DFT results

| formula | symmetry | case | method | remark | result |
|---|---|---|---|---|---|
| Sc3AsTe3 | P21/m | (010) surface, 3.9 Å film | MS-PBEl | - | ionization potential 5.24 eV |
| Ca3In3Sn2 | Cmcm | (110) surface, 8.7 Å film | r²SCAN | - | surface energy 0.75 J/m2 |
| trigonal Co7Fe5 | #156 | Ir-on-Co substitution (IrCo) (site 7 of 7), 14.3% Ir | AM05 | doubtful | density of states within about 0.4 eV of the Fermi level 1.373 states/eV per atom; spin polarisation near the Fermi level -16.93 %; net spin moment of the cell 15.29 μB; largest spin moment on one atom 2.391 μB |
| Cu2NiAsS4 | I-42m | (100) surface, 10.4 Å film | MACE-MPA-0 (machine-learned potential) | - | surface energy 0.43 J/m2 |
| monoclinic TiZr2S6 | #12 | two-dimensional structure, 2 layers | HSE06+D3 | - | computed band gap 1.46 eV |
| orthorhombic Al3GaCo4 | #47 | - | r²SCAN | - | lattice constant a 2.832 Å; lattice constant b 3.998 Å; lattice constant c 7.992 Å |
| tetragonal SnAg2Au | #123 | Cd-on-Sn substitution (CdSn), 1 in 8 | PBEsol | - | substitution energy -0.21 eV |
| MnAsSe4 | - | two-dimensional structure | PBEsol | - | density of states within about 0.4 eV of the Fermi level 0.350 states/eV per atom; spin polarisation near the Fermi level 1.23 %; largest spin moment on one atom 2.573 μB |
| tetragonal CoSrNa2O4 | #82 | - | r2SCAN+rVV10 | doubtful | hole mass (harmonic mean over directions) 3.265 m_e |
| Pt2Cu3 | C2/m | neutral Pt vacancy, 30-atom cell, Pt-rich | PBEsol | - | formation energy 1.42 eV |
| Ga3Al4P7 | R3 | neutral P vacancy (next to 2 Al and 2 Ga), 28-atom cell | HSE06 | - | mean outward shift of the defect site's first shell of neighbours -0.174 Å; largest shift of a host atom 0.298 Å |
| monoclinic Sn4Ca3SrO12 | #6 | In-on-Sn substitution (InSn) (site 2 of 2), 1 in 8 | r²SCAN | - | lattice constant a 5.582 Å; lattice constant b 7.969 Å; lattice constant c 5.722 Å; mean distance from the doped site to its 6 nearest neighbours 2.139 Å; change in volume per atom 0.910 % |
| monoclinic CuAg2FrSe2 | #12 | Pb-on-Ag substitution (PbAg), 1 in 8 | r²SCAN | - | net spin moment of the cell 1 μB; largest spin moment on one atom 0.273 μB |
| rhombohedral ZnCuPtSr | #160 | neutral antisite Zn on the Pt sublattice (ZnPt), 32-atom cell | r²SCAN | - | mean outward shift of the defect site's first shell of neighbours -0.024 Å; largest shift of a host atom 0.088 Å |
| Pt3AgAu | Cm | - | PET-OMAD-S (machine-learned potential) | - | bulk modulus 209 GPa |
| VTaO4 | P21/c | (010) surface, 7.0 Å film | HSE06 | - | surface energy 1.23 J/m2 |
| orthorhombic AgCa2Si3 | #69 | Pt-on-Ag substitution (PtAg), 1 in 4 | r²SCAN | - | density of states within about 0.4 eV of the Fermi level 0.226 states/eV per atom |
| monoclinic Sc5S7 | #12 | neutral missing S atom (VS) (site 4 of 4), 36-atom cell, Sc-rich | HSE06 | doubtful: it includes the strain energy of another functional's geometry | formation energy 0.52 eV |
| tetragonal PdRh8 | #139 | neutral missing Rh atom (VRh) (next to 1 Pd and 11 Rh), 27-atom cell | r²SCAN | - | density of states within about 0.4 eV of the Fermi level 1.431 states/eV per atom |
| monoclinic Zn8Hg2S2Te7Se | #5 | - | HSE06 | - | computed band gap 1.39 eV |
| monoclinic Cu3TiO4 | #8 | Ni-on-Cu substitution (NiCu) (3-fold site), 1 in 9 | r²SCAN | - | density of states within about 0.4 eV of the Fermi level 0.320 states/eV per atom; spin polarisation near the Fermi level -17.93 %; net spin moment of the cell 1.986 μB; largest spin moment on one atom 1.702 μB |
| monoclinic Ga4In4Se5Te3 | #6 | neutral antisite Te on the Se sublattice (TeSe) (site 2 of 5), 32-atom cell, from the pure elements | rVV10 | - | formation energy 0.42 eV |
| IrW | - | (110)-oriented slab, about 8 Å thick ({100} on the underlying cubic axes) | r²SCAN | - | computed band gap 0.00 eV |
| tetragonal CuNi3Fe2 | #123 | - | PBEsol | - | bulk modulus 202 GPa |